{"compound": "germanium", "space_group": "Fd-3m, no. 227", "system": "stretched along [100], otherwise unconstrained", "method": "DFT (PBEsol)", "true stress in tension at 1% strain [GPa]": 0.91, "true stress in tension at 2.5% strain [GPa]": 2.31, "true stress in tension at 5% strain [GPa]": 4.63, "true stress in tension at 7.5% strain [GPa]": 6.87, "true stress in tension at 10% strain [GPa]": 8.98, "true stress in tension at 12.5% strain [GPa]": 10.8}
{"compound": "LN", "space_group": "R3c, no. 161", "system": "LiNbO₃-type, uniaxial tension along [2-1-10], other stress components relaxed", "method": "RPBE", "true stress in tension at 1% strain [GPa]": 1.20, "true stress in tension at 2.5% strain [GPa]": 2.77, "true stress in tension at 3.8% strain [GPa]": 3.97, "true stress in tension at 4.4% strain [GPa]": 4.45, "true stress in tension at 5% strain [GPa]": 4.79, "true stress in tension at 5.5% strain [GPa]": 4.90}
{"compound": "RuAl", "space_group": "Pm-3m", "system": "in tension along [100], other stresses relaxed", "method": "RPBE", "true stress in tension at 1% strain [GPa]": 2.03, "true stress in tension at 2.5% strain [GPa]": 4.90, "true stress in tension at 5% strain [GPa]": 9.25, "true stress in tension at 7.5% strain [GPa]": 13.1, "true stress in tension at 10% strain [GPa]": 16.4, "true stress in tension at 12.5% strain [GPa]": 19.2}
{"compound": "silicon dioxide", "space_group": "P3₁21, no. 152", "system": "alpha-quartz form, loaded perpendicular to (11-20), transverse cell dimensions held constant", "method": "DFT (r2SCAN)", "true stress in tension at 30% strain [GPa]": 43.5, "true stress in tension at 30.8% strain [GPa]": 43.5, "true stress in tension at 31.5% strain [GPa]": 41.2, "true stress in tension at 32.2% strain [GPa]": 37.2, "true stress in tension at 33% strain [GPa]": 33.0, "true stress in tension at 33.8% strain [GPa]": 28.9}